DFT results

| compound | symmetry | system | functional | remark | result | observed |
|---|---|---|---|---|---|---|
| HfVO₄ | P2₁, No. 4 | (001) surface, thickness t = 9.9 Å | PET-OMat-S+D3(BJ) (machine-learned potential) | - | surface energy 2.7 J/m2 | - |
| BeHg₂Zn | P2₁, No. 4 | (001) surface, thickness t = 6.3 Å | PBE+D3(BJ) | - | work function 4.2 eV | - |
| K₂SbNbO₆ | Pmm2, No. 25 | neutral K-on-Sb antisite defect, 40-site supercell, all Δμ = 0 relative to the elemental phases | PET-OMat-S (machine-learned potential) | - | formation energy 6.8 eV | - |
| GeSi2N4 | Cc | neutral Ge vacancy, 28-atom cell | DFT-PBEsol | doubtful | largest spin moment on one atom 0.257 μB | - |
| LaTeF | P4/nmm, No. 129 | (100) surface, thickness t = 6.4 Å | PBE+D3(BJ) | - | ionization energy 4.2 eV | - |
| MgBeO2 | P3m1 | (11-20) surface, 7.5 Å film | HSE06@PBE | - | calculated band gap 5.0 eV | - |
| In₄CN₃ | Pm3̄m, No. 221 | O-for-C substitution, 1/4 substitution | MACE-MPA-0 (machine-learned potential) | - | substitution energy -6.1 eV | - |
| InGaAs₂ | P3m1, No. 156 | - | PET-OMAD-S (machine-learned potential) | - | volume 26 Å³/atom | - |
| SnGeSb₂Te₅ | Cm, No. 8 | (010) surface, thickness t = 6.2 Å | DFT-r2SCAN | - | calculated smallest direct gap 0.808 eV | - |
| LiCuClBr | P3m1, No. 156 | (112̄0) surface, thickness t = 5.8 Å | DFT-r2SCAN | - | calculated band gap 2.8 eV | - |
| In₄AsP₃ | P4̄3m, No. 215 | neutral vacancy on the P sublattice, cell size N_atoms = 32 | DFT-r2SCAN | - | net spin moment of the cell 0.916 μB; largest spin moment on one atom 0.057 μB | - |
| PbFBr | P4/nmm, No. 129 | Te-for-Br substitution, 1/8 substitution | vdW-DF | - | calculated widest gap near the Fermi level 1.780 eV; calculated gap between filled and empty levels 0.144 eV | - |
| karrooite (MgTi₂O₅) | - | (001) surface, thickness t = 5.1 Å | DFT-PBE | - | surface energy 1.1 J/m2 | - |
| Sr2TiTaO6 | P4/mmm | - | DFT-PBEsol | - | lattice constant a 3.966 Å; lattice constant c 7.940 Å | - |
| NaLi3C2O6 | C2/m | - | DFT-PBEsol | - | volume 10 Å³/atom | - |
| WMoO₆ | P4cc, No. 103 | Ta-for-W substitution, 1/4 substitution | DFT-PBEsol | doubtful: the moment doesn't fit the electron count, so bands are partly filled on this k-mesh | net spin moment of the cell 0.530 μB; largest spin moment on one atom 0.058 μB | - |
| chalcopyrite CdGeP₂ | I4̄2d, No. 122 | Tl-for-Cd substitution, 1/8 substitution | DFT-PBE | - | calculated widest gap near the Fermi level 0.535 eV; calculated gap between filled and empty levels 0.000 eV | undoped CdGeP2 (chalcopyrite, I-42d): band gap 1.72 eV (298 K, direct) |
| HfTiGe₂Si₂ | F222, No. 22 | (110) surface, thickness t = 8.6 Å | DFT-r2SCAN | - | surface energy 1.9 J/m2 | - |
| 2H-GaSb | - | - | DFT-PBEsol | - | volume 29 Å³/atom | - |
| Hf₃ScN₄ | Pm3̄m, No. 221 | - | DFT-PBEsol | - | formation energy -2.0 eV/atom | - |
| AlGa₃H₁₂ | R3̄m, No. 166 | - | DFT-PBEsol | - | hole mass (harmonic mean over directions) 0.431 m_e; shear modulus (Hill average) 29.43 GPa; Young's modulus (Hill average) 67.90 GPa; highest zone-centre vibration of the computed cell 1757 cm⁻¹; energy of mixing from AlH3 and GaH3 in the Fd-3m structure 9.466 meV/atom; Poisson's ratio (Hill average) 0.154 | - |
| Li₂TaNbO₆ | R3, No. 146 | neutral vacancy on the Ta sublattice, 40-site supercell, all Δμ = 0 relative to the elemental phases | WC | doubtful: it includes the strain energy of another functional's geometry | formation energy 18.2 eV | - |
| YTi₂AlN₄ | P4̄2m, No. 111 | - | DFT-PBE | doubtful: it includes the strain energy of another functional's geometry | formation energy -1.2 eV/atom | - |
| GeBiSbTe₄ | C2/m, No. 12 | - | rev-vdW-DF2 | - | formation energy -0.1 eV/atom | - |